Simulation summary

Q: What does HSE06+D3(BJ) give for MoS2 (space group P-6m2)?
A: The calculated bandgap energy is 1.57 eV.

Q: What does r2SCAN meta-GGA give for Cr3W4 (space group R-3m)?
A: The ρ_calc is 14.95 g cm⁻³, the mean nearest-neighbour (NN) spacing is 2.620 Å, the lattice constant a is 4.298 Å, the cell length c is 18.56 Å and the avg. NN distance at the Cr site (8 neighbors) is 2.636 Å.